r2SCAN with HSE06 band edges + a polaron self-interaction correction gives a Nb atom occupying a Ga lattice site (Nb_Ga) in ZnInGaO4 (zinc indium gallium oxide) [R3m, no. 160] a no-phonon line energy for hole trapping by the defect in charge state +1 of 2.81 eV, a Franck–Condon relaxation energy on hole trapping by the +1 charge state of 0.86 eV, a mean phonon energy ħω for hole capture at q = +1 of 78 meV, a S (Huang–Rhys, lower bound) for h⁺ capture at q = +1 of 11.1, a classical barrier for nonradiative hole capture in charge state +1 of 1.10 eV and a full width at half maximum of the emission band at 300 K for hole capture at charge +1 of 0.64 eV. hybrid DFT (HSE06) predicts that a W atom occupying a B lattice site (W_B) in h-BN has a no-phonon line energy for hole trapping by the defect in charge state 0 of 3.07 eV, a Franck–Condon relaxation energy on hole trapping by the 0 charge state of 0.79 eV, a mean phonon energy ħω for hole capture at q = 0 of 97 meV, a S (Huang–Rhys, lower bound) for h⁺ capture at q = 0 of 8.1, a classical barrier for nonradiative hole capture in charge state 0 of 1.66 eV and an E_em (radiative h⁺ capture, initial charge 0) of 2.29 eV. r2SCAN with HSE06 band edges gives a Cr atom occupying a Si lattice site (Cr_Si) in 4H-CSi (2b site, CN = 4 (C), d_avg = 1.89 Å) (remark: this method missed its lab check on levels) a zero-phonon line (ZPL) for electron capture at q = +1 of 2.64 eV, a d_FC (electron capture, initial charge state +1) of 0.31 eV, an average phonon energy ⟨ħω⟩ for electron trapping at a defect of charge +1 of 93 meV, a lower bound on the Huang–Rhys factor S for electron capture in charge state +1 of 3.3, a classical electron capture barrier ΔE_b (initial charge +1) of 4.42 eV and a full width at half maximum of the emission band at 300 K for electron capture at charge +1 of 0.41 eV. r2SCAN+rVV10 with HSE06 band edges predicts that a C interstitial defect (C_i) in AsIn4P3 [P-43m, no. 215] (ordered alloy) (remark: a lower state may be missing) has a zero-phonon line (ZPL) for electron capture at q = +1 of 0.60 eV, a d_FC (electron capture, initial charge state +1) of 0.34 eV, an average phonon energy ⟨ħω⟩ for electron trapping at a defect of charge +1 of 55 meV and a classical electron capture barrier ΔE_b (initial charge +1) of 0.05 eV. DD-RSH-CAM predicts that a Re atom occupying a Ga lattice site (Re_Ga) in zinc-blende AsGa [F-43m, no. 216] has a zero-phonon line (ZPL) for electron capture at q = +1 of 1.29 eV, a d_FC (electron capture, initial charge state +1) of 0.10 eV, a luminescence band maximum for radiative capture of an electron by the defect with charge +1 of 1.20 eV and a full width at half maximum of the emission band at 300 K for electron capture at charge +1 of 0.17 eV. hybrid DFT (HSE06) gives Cr on Si's site in alpha-Si3N4 [P31c] (on the 6c site with 4 N neighbours at a mean 1.74 Å) (remark: this method missed its lab check on levels) a zero-phonon line (ZPL) for electron capture at q = 0 of 3.20 eV, a d_FC (electron capture, initial charge state 0) of 0.91 eV, an average phonon energy ⟨ħω⟩ for electron trapping at a defect of charge 0 of 107 meV, a lower bound on the Huang–Rhys factor S for electron capture in charge state 0 of 8.5, a classical electron capture barrier ΔE_b (initial charge 0) of 1.44 eV and a luminescence band maximum for radiative capture of an electron by the defect with charge 0 of 2.29 eV. DD-RSH-CAM predicts that a Cr interstitial defect (Cr_i) in zinc-blende BP [F-43m, no. 216] (remark: a lower state may be missing; a charge may not be stable; this method missed its lab check on levels) has a zero-phonon line (ZPL) for electron capture at q = +2 of 1.74 eV, a d_FC (electron capture, initial charge state +2) of 0.05 eV, a luminescence band maximum for radiative capture of an electron by the defect with charge +2 of 1.70 eV and a full width at half maximum of the emission band at 300 K for electron capture at charge +2 of 0.12 eV. r2SCAN with HSE06 band edges gives Nb on Ga's site in β-Ga2O3 [C2/m] (on the 4i site with 6 O neighbours at a mean 2.00 Å) (remark: a lower state may be missing) a no-phonon line energy for hole trapping by the defect in charge state +1 of 3.14 eV, a Franck–Condon relaxation energy on hole trapping by the +1 charge state of 1.06 eV, a mean phonon energy ħω for hole capture at q = +1 of 75 meV, a S (Huang–Rhys, lower bound) for h⁺ capture at q = +1 of 14.1, a classical barrier for nonradiative hole capture in charge state +1 of 1.02 eV and a full width at half maximum of the emission band at 300 K for hole capture at charge +1 of 0.70 eV.